Relaxed structures from a DFT study of an O vacancy near the interface of amorphous Al2O3 on ZnO(11-20)

They can include metastable forms and reference structures, such as a clean host or a free molecule. Learned potentials proposed many of the starting structures, and made any amorphous part.

A periodic cell (Al100O277Zn128), relaxed in HSE06:
505
Lattice="11.2082 10.4233 0 -11.2082 10.4233 0 0 0 24.4161" pbc="T T T"
Zn -3.721 13.137 0.231
Zn 7.582 13.217 0.283
O 7.389 9.822 0.415
O -7.282 7.159 0.519
Zn -1.658 10.363 0.522
O -1.557 12.347 0.523
O -1.684 1.749 0.581
Zn 3.86 5.143 0.561
O 3.893 7.207 0.587
Zn 7.489 7.789 0.584
O -3.615 10.007 0.591
Zn 9.43 10.227 0.612
Zn 3.855 15.596 0.643
O -3.599 15.067 0.701
Zn 1.956 18.253 0.717
Zn 1.835 2.637 0.775
O -3.63 4.665 0.75
O 1.862 4.666 0.776
O -1.715 7.343 0.798
Zn -3.563 7.942 0.823
O -9.244 9.731 0.8
O 2.022 9.879 0.849
O -7.478 12.464 0.833
Zn 1.885 13.05 0.839
O 1.909 15.065 0.77
O -1.757 17.723 0.789
Zn -1.863 5.303 0.887
Zn 1.957 7.987 0.887
Zn -7.511 10.455 0.89
O 3.804 12.559 0.854
Zn -1.838 15.692 0.934
Zn 3.755 10.576 0.987
Zn -0.893 2.536 2.243
O 6.661 7.215 2.244
Zn 6.703 10.502 2.24
O -4.506 12.532 2.21
O 6.735 12.453 2.201
Zn -4.571 15.606 2.236
O 4.723 4.657 2.269
Zn -4.554 5.245 2.293
Zn -6.386 7.834 2.255
Zn 4.804 7.813 2.329
O -6.351 9.818 2.312
O 10.322 9.787 2.316
O -0.845 9.857 2.295
Zn -10.209 10.394 2.309
Zn -4.493 10.576 2.265
Zn -0.876 12.999 2.251
O 4.756 15.079 2.309
O 0.998 1.966 2.373
O -0.818 4.538 2.356
O -4.53 7.235 2.363
Zn -0.77 7.895 2.413
O 4.852 9.8 2.371
Zn 1.019 10.451 2.384
O 1.025 12.432 2.421
Zn -6.365 13.095 2.357
Zn 4.916 13.119 2.419
O -0.789 14.994 2.403
O 1.085 17.624 2.409
Zn -0.774 18.252 2.42
Zn 1.013 5.245 2.494
O 1.077 7.209 2.476
Zn 1.05 15.671 2.463
O -1.738 1.97 3.93
O -3.623 4.592 3.939
Zn 3.862 5.214 3.946
O -7.314 7.226 3.899
O 3.887 7.201 3.941
Zn 7.597 7.801 3.898
O -3.609 9.83 3.888
O 7.592 9.789 3.853
Zn -7.324 10.422 3.936
Zn -1.744 10.447 3.946
O -7.326 12.41 3.939
O -1.74 12.426 3.926
Zn 7.609 13.04 3.863
Zn -3.611 13.066 3.863
O -3.636 15.047 3.917
Zn 1.996 2.569 3.968
O 2.007 4.558 4.013
Zn -1.756 5.193 3.985
O -1.732 7.183 3.982
Zn -3.598 7.847 3.975
O -9.208 9.828 3.959
O 2.014 9.821 4
Zn 3.888 10.426 3.994
Zn 9.459 10.417 3.964
O 3.905 12.409 3.953
Zn 2.027 13.028 4.01
O 2.028 15.006 4.013
Zn -1.759 15.609 4.015
Zn 3.878 15.671 3.966
O -1.744 17.594 3.989
Zn 2.026 18.28 3.998
Zn 2.026 7.85 4.064
Zn -0.788 2.579 5.549
Zn -6.383 7.813 5.549
O -6.382 9.79 5.542
Zn -4.511 10.422 5.537
Zn 6.708 10.396 5.524
O -4.507 12.405 5.519
O 6.709 12.38 5.517
O 1.083 1.963 5.605
O -0.789 4.561 5.583
O 4.806 4.581 5.559
Zn -4.518 5.206 5.563
Zn 1.079 5.182 5.64
O -4.516 7.187 5.592
O 1.086 7.167 5.648
O 6.698 7.189 5.555
Zn -0.787 7.797 5.597
Zn 4.83 7.799 5.579
O -0.797 9.783 5.561
O 4.836 9.776 5.575
O 10.411 9.774 5.569
Zn -10.135 10.407 5.589
Zn 1.07 10.414 5.619
O 1.09 12.392 5.618
Zn -6.38 13.019 5.557
Zn -0.785 13.006 5.553
Zn 4.847 13.022 5.579
O -0.782 14.986 5.602
O 4.818 15.004 5.566
Zn -4.531 15.627 5.553
Zn 1.081 15.623 5.63
O 1.091 17.604 5.608
Zn -0.787 18.215 5.596
O -3.571 9.762 7.145
O 7.641 9.753 7.141
Zn -3.558 12.989 7.144
Zn 7.654 12.979 7.143
O -3.578 14.972 7.149
O -1.684 1.93 7.189
Zn 2.037 2.567 7.222
O -3.569 4.538 7.153
O 2.028 4.547 7.239
Zn -1.699 5.159 7.23
Zn 3.892 5.175 7.203
O -1.704 7.144 7.214
O -7.304 7.165 7.175
O 3.908 7.157 7.198
Zn -3.57 7.785 7.213
Zn 7.639 7.775 7.193
O -9.185 9.766 7.194
O 2.03 9.762 7.21
Zn -7.314 10.395 7.164
Zn -1.702 10.376 7.224
Zn 3.901 10.392 7.193
Zn 9.509 10.372 7.228
O -7.297 12.377 7.177
O -1.688 12.358 7.189
O 3.914 12.374 7.185
Zn 2.043 12.999 7.234
O 2.03 14.979 7.23
Zn -1.704 15.582 7.24
Zn 3.894 15.608 7.199
O -1.702 17.565 7.214
Zn 2.031 18.209 7.234
Zn 2.037 7.781 7.261
Zn -0.738 2.52 8.812
O -0.756 4.501 8.834
O 4.836 4.544 8.817
Zn -4.497 5.157 8.766
O 6.731 7.139 8.847
Zn -6.357 7.774 8.796
Zn -0.743 7.751 8.819
Zn 4.86 7.771 8.813
O -6.358 9.75 8.756
O -0.76 9.731 8.842
O 4.859 9.746 8.781
O 10.445 9.727 8.846
Zn 6.737 10.347 8.794
Zn -10.111 10.376 8.827
Zn -4.481 10.357 8.793
Zn 1.1 10.379 8.838
O -4.461 12.342 8.78
O 6.752 12.331 8.78
Zn -0.74 12.944 8.813
Zn -6.326 12.985 8.78
Zn 4.89 12.981 8.787
O -0.762 14.926 8.842
O 4.84 14.963 8.807
Zn -4.501 15.582 8.77
Zn -0.749 18.172 8.823
O 1.145 1.935 8.868
Zn 1.11 5.133 8.886
O -4.487 7.137 8.851
O 1.126 7.12 8.886
O 1.144 12.361 8.87
Zn 1.103 15.561 8.873
O 1.123 17.548 8.867
O -3.544 4.485 10.326
O -3.553 14.916 10.336
O -1.621 1.826 10.442
O -7.26 7.117 10.418
O -1.654 7.069 10.42
O 3.96 7.12 10.436
O -9.171 9.712 10.402
O -3.519 9.682 10.36
O 2.049 9.714 10.405
O 7.691 9.675 10.371
Zn -7.318 10.378 10.354
Zn 3.904 10.374 10.385
O -1.624 12.257 10.443
O -7.222 12.362 10.403
O 3.988 12.36 10.405
Zn -3.486 12.933 10.376
Zn 7.726 12.927 10.376
Zn 3.91 15.558 10.434
O -1.654 17.492 10.428
Zn 2.114 2.539 10.491
O 2.042 4.532 10.509
Zn -1.67 5.074 10.494
Zn 3.914 5.139 10.454
Zn -3.518 7.716 10.462
Zn 2.091 7.749 10.476
Zn 7.688 7.708 10.474
Zn 2.116 12.964 10.491
O 2.038 14.958 10.489
Zn -1.676 15.497 10.503
Zn 2.08 18.17 10.466
Zn -1.642 10.259 10.552
Zn 9.567 10.252 10.555
O -6.292 9.722 11.895
O 4.926 9.732 11.939
Zn -0.574 2.36 12.016
Zn -4.405 5.074 12.007
O -4.413 12.253 12.037
O 6.799 12.25 12.039
Zn -0.574 12.794 12.017
Zn -4.408 15.505 12.026
O 1.31 1.781 12.149
O -0.679 4.336 12.072
Zn -0.742 7.607 12.079
Zn -6.337 7.73 12.057
Zn 4.876 7.74 12.079
Zn -4.403 10.219 12.067
Zn 6.814 10.218 12.076
O 1.308 12.208 12.144
Zn -6.318 12.925 12.078
Zn 4.89 12.911 12.081
O -0.687 14.772 12.084
O -6.316 14.944 12.106
O 4.897 14.937 12.081
Zn -0.754 18.027 12.096
Zn 1.16 5.088 12.245
O -4.477 7.062 12.227
O 1.222 7.156 12.236
O -0.683 9.592 12.202
Zn -10.015 10.231 12.151
Zn 1.202 10.236 12.152
Zn 1.152 15.513 12.223
O 1.216 17.578 12.24
O -0.694 20.011 12.212
O 6.734 7.068 12.256
O -3.193 4.113 13.121
O -3.194 14.539 13.132
O -1.987 6.494 13.188
O -3.128 9.25 13.17
O 8.064 9.256 13.213
O -8.543 9.406 13.216
O 2.664 9.403 13.213
O -1.996 16.922 13.211
O 2.476 4.165 13.421
O 3.751 6.784 13.406
O -1.896 11.948 13.411
O 9.31 11.947 13.422
O -7.47 12.019 13.377
O 3.729 12.021 13.38
Al -3.442 12.857 13.423
Al 7.766 12.857 13.428
O 2.464 14.589 13.374
O 3.748 17.198 13.397
Al -7.048 10.312 13.476
Al 4.148 10.315 13.523
Al -1.546 4.812 13.63
Al 4.008 5.034 13.63
Al -3.348 7.552 13.566
Al 7.856 7.554 13.61
Al 2.287 7.753 13.586
Al 3.995 15.442 13.585
Al 2.288 18.177 13.584
Al -1.55 15.239 13.654
Al 2.189 2.38 13.762
Al 2.181 12.82 13.756
Al -1.612 9.93 13.896
Al 9.59 9.935 13.914
O 0.232 5.551 14.323
O 0.563 13.298 14.344
O 0.593 2.866 14.368
O -5.657 9.959 14.405
O 0.202 15.97 14.358
O 5.523 9.968 14.481
O -0.113 0.26 14.607
O -0.112 10.676 14.615
Al -0.8 1.951 14.84
O -1.274 8.324 14.822
O -4.408 12.397 14.809
Al -0.815 12.368 14.837
O 6.787 12.401 14.807
O 4.902 14.617 14.832
O -1.27 18.754 14.841
O -6.253 14.646 14.857
O -1.676 3.703 15.057
Al -0.065 7.061 15.145
O 1.355 8.115 15.09
O -1.694 14.122 15.081
O 1.363 18.546 15.093
Al -0.06 17.492 15.17
Al 1.323 4.357 15.276
O -3.696 7.32 15.307
Al -4.414 10.656 15.349
Al 1.267 14.762 15.294
O 7.533 7.314 15.366
Al 6.788 10.674 15.391
O -2.648 10.374 15.501
O 8.558 10.378 15.54
O 2.8 5.561 15.69
Al 0.99 9.847 15.713
Al -10.22 9.865 15.712
O -8.812 10.835 15.743
O 2.428 10.776 15.716
O 2.731 15.955 15.683
O 2.523 3.016 15.82
O 2.502 13.396 15.755
Al -5.034 13.616 15.947
Al 6.141 13.632 15.921
O -4.354 4.844 16.204
Al 3.77 14.558 16.236
Al 3.827 4.145 16.267
O -6.248 7.678 16.305
Al -2.245 7.792 16.259
O -4.346 15.255 16.315
Al -2.224 18.25 16.298
Al -4.907 6.511 16.394
O 4.998 7.691 16.377
Al 6.336 6.512 16.481
O -1.044 1.847 16.604
O -0.913 6.66 16.633
O -1.061 12.24 16.593
O -0.906 17.092 16.658
Al -1.193 3.609 16.751
O 0.378 4.427 16.817
Al 3.161 11.918 16.845
Al -1.243 13.99 16.784
Al -8.038 11.95 16.883
O -6.532 13.067 16.88
O 4.639 13.093 16.908
O 0.352 14.784 16.869
Al 3.463 6.736 16.999
O -4.879 10.414 17.021
Al 3.424 17.143 16.962
O 6.345 10.478 17.079
Al -1.728 10.601 17.052
Al 9.473 10.651 17.085
O -0.105 9.738 17.224
O -0.126 20.164 17.195
O -3.921 13.115 17.341
O 7.257 13.173 17.315
O 4.534 15.775 17.442
O 4.529 5.351 17.517
Al -6.206 9.091 17.59
O 1.746 6.816 17.721
O -2.504 8.771 17.668
O 8.738 8.781 17.739
Al 5.039 9.114 17.654
O 1.709 17.216 17.706
O -7.29 10.469 17.839
O 3.939 10.48 17.845
Al -3.78 4.564 17.863
O -3.982 6.542 17.95
Al 0.193 5.925 17.957
Al -3.796 14.9 17.964
Al 0.171 16.32 17.982
O -2.018 4.404 18.113
O -2.02 14.861 18.141
O -4.03 17.006 18.061
Al -4.162 11.592 18.157
Al 7.032 11.699 18.198
O -7.377 7.879 18.366
O 3.87 7.893 18.445
O 2.143 12.029 18.417
O -8.986 12.105 18.527
O -2.497 11.127 18.578
O 8.687 11.199 18.602
Al -3.616 8.031 18.84
Al -0.141 19.455 18.844
Al 7.598 8.077 18.908
Al -0.119 9.09 18.903
O 2.774 14.575 18.858
Al 4.504 14.908 19.006
O 2.869 4.228 19.127
O -0.498 7.358 19.128
Al 2.329 7.664 19.149
O -5.097 8.971 19.099
Al 1.31 13.48 19.087
Al 2.317 18.08 19.117
Al 4.573 4.651 19.168
O 6.158 9.104 19.18
Al -8.382 10.562 19.191
Al 2.833 10.577 19.179
O 6.266 14.628 19.196
O -0.497 17.723 19.163
Al 1.384 3.129 19.262
O 0.359 4.754 19.331
O -9.602 9.255 19.262
O 1.626 9.271 19.321
O -0.369 12.841 19.321
O -4.944 14.539 19.278
O 0.388 15.17 19.396
O -0.281 2.394 19.472
Al -1.231 3.95 19.712
Al -1.273 14.376 19.732
O -4.93 11.672 19.768
O 6.26 11.964 19.837
Al -1.551 11.746 20.045
Al 9.684 11.702 20.093
O 10.359 9.961 20.168
O -2.663 13.193 20.235
O -2.565 2.794 20.287
O -0.816 10.039 20.258
Al -5.506 10.117 20.395
Al 5.741 10.335 20.422
O 2.143 6.694 20.526
O -3.049 7.705 20.472
O 8.191 7.657 20.526
Al -4.422 13.247 20.547
Al 6.972 13.585 20.463
O 2.182 17.068 20.472
Al -1.388 6.96 20.628
O -7.3 10.206 20.638
O 3.925 10.351 20.634
Al 2.324 15.227 20.631
Al -1.316 17.383 20.718
O 4.193 15.15 20.754
Al 2.505 4.902 20.852
O 4.344 5.122 20.91
O -1.726 5.236 20.87
O 1.771 13.458 20.856
O 1.794 3.172 21.045
O -1.626 15.632 20.961
O -4.329 4.38 21.782
O -0.182 7.563 21.792
O -4.583 9.595 21.821
O 6.637 9.973 21.839
O -0.078 18.244 21.759
O -9.811 10.58 21.946
Al -0.3 20.362 21.907
O -1.101 1.164 21.959
Al -0.323 10.169 22.001
O -0.925 11.864 21.98
Al -5.66 14.83 22.02
O -4.224 15.886 22.041
O -5.762 6.844 22.119
Al 7.328 7.193 22.051
Al -4.11 7.765 22.093
O 1.434 10.615 22.058
Al 5.287 15.512 22.066
Al 1.596 17.484 22.125
Al 1.657 1.938 22.238
Al 1.609 7.186 22.161
Al 1.668 12.415 22.209
Al -8.077 10.063 22.309
Al 3.2 10.187 22.311
O 1.813 15.681 22.331
Al -2.539 4.964 22.453
O 1.965 5.407 22.505
O 3.024 8.332 22.522
Al -2.507 15.342 22.531
O -8.322 8.223 22.586
O -7.905 11.915 22.719
O 3.358 12.025 22.71
O -2.73 6.79 22.769
O -2.288 17.245 22.79
O -2.763 13.645 22.908
O -2.358 3.367 23.117
O 6.17 7.675 23.302
Al -1.1 2.237 23.367
Al -6.636 7.891 23.405
O -1.044 9.325 23.382
Al -1.128 13.071 23.354
Al -0.984 7.442 23.51
O -6.705 9.748 23.546
Al 6.358 10.421 23.472
O 0.827 13.231 23.543
O 4.611 14.658 23.484
O -0.946 19.801 23.498
O 0.664 2.575 23.566
O -0.836 5.392 23.596
Al 4.464 8.062 23.567
Al -4.851 10.092 23.614
O -6.511 14.476 23.555
Al -0.887 18.042 23.603
O 4.603 9.863 23.663
O 6.144 12.167 23.691
Al -6.64 12.703 23.663
Al 4.548 12.906 23.683
O -0.891 15.039 23.652
Al 0.876 15.295 23.738
O -4.823 8.206 23.81
O -5.103 11.869 23.788
Al 0.895 5.297 23.85
O 0.898 7.149 23.94
O 0.725 17.249 23.899
